monoclinic HfO2 (space group P21/c, no. 14), Al–W complex (AlHf–WHf), charge -1, spin 1, about C1 symmetry, nucleus: Hf with 7 O at 2.03 to 2.27 Å, 3.3 Å from the atom with the most spin / HSE06 hybrid DFT (remark: hardly checked against measurements for such a metal; the isotropic part lacks core polarization) / ¹⁷⁷Hf HFC principal value Aii (lowest in magnitude) 4.44 MHz / ¹⁷⁷Hf HFC principal value Aii (second largest in magnitude) 4.70 MHz / ¹⁷⁷Hf HFC principal value Aii (greatest in magnitude) 5.26 MHz